Calculated properties

Q: What does r2SCAN+rVV10 give for cubic CaSe(100) covered by cubic Pt(100)?
A: The shortest film–substrate distance is 2.47 Å and the potential step due to the interface dipole is 2.18 eV.

Q: What does r2SCAN+rVV10 give for cubic GaP(110) covered by cubic Ar(100)?
A: The ideal work of separation (W_sep) is 0.116 J m-2, the shortest film–substrate distance is 3.45 Å and the potential step due to the interface dipole is -0.286 eV.

Q: What does r2SCAN+rVV10 give for TiSi2(010) [Fddd] covered by cubic Ag(111)?
A: The ideal work of separation (W_sep) is 2.27 J m-2, the shortest film–substrate distance is 2.51 Å and the junction contact potential is 0.0494 eV.

Q: What does r2SCAN+rVV10 with HSE06 band edges give for the cubic PbF2(110)/orthorhombic Sc2S3(001) heterojunction?
A: The valence band offset E_v(PbF2) − E_v(Sc2S3) is -1.97 eV and the conduction band offset E_c(PbF2) − E_c(Sc2S3) is 1.52 eV.

Q: What does r2SCAN+rVV10 with HSE06 band edges give for F-43m ZnS(110) on Ia-3 Gd2O3(110) (remark: 4f levels left out)?
A: The valence band offset E_v(ZnS) − E_v(Gd2O3) is 1.58 eV and the conduction band offset E_c(ZnS) − E_c(Gd2O3) is -0.412 eV.

Q: What does r²SCAN give for GaAl5O9 in P-3?
A: The shear modulus G is 151 GPa and the Young's modulus (Y) is 378 GPa.

Task: estimate the r2SCAN+rVV10 result for trigonal HfS2(0001) covered by trigonal ZrS2(0001).
Answer: ideal work of separation (W_sep) 0.317 J m-2, shortest film–substrate distance 3.61 Å and potential step due to the interface dipole 0.0651 eV

Task: estimate the r2SCAN+rVV10 with HSE06 band edges result for P-3m1 MgI2(0001) on R-3m NiBr2(0001).
Answer: valence band offset E_v(MgI2) − E_v(NiBr2) 0.450 eV and conduction band offset E_c(MgI2) − E_c(NiBr2) 1.31 eV

Q: What does r2SCAN+rVV10 give for cubic VH2(111) covered by cubic Au(111), lattice match 2?
A: The ideal work of separation (W_sep) is 1.82 J m-2, the shortest film–substrate distance is 2.00 Å and the junction contact potential is 0.685 eV.

Q: What does r2SCAN+rVV10 give for orthorhombic MgGeN2?
A: The volume is 11.7 Å³/atom.

Q: What does r2SCAN+rVV10 give for Ta4CN in P312?
A: The E_form is -0.89 eV per atom.

Task: estimate the r2SCAN+rVV10 result for cubic CaO(100) covered by tetragonal Ta4N5(001) (remark: this method failed a lab check: work of separation).
Answer: ideal work of separation (W_sep) 1.41 J m-2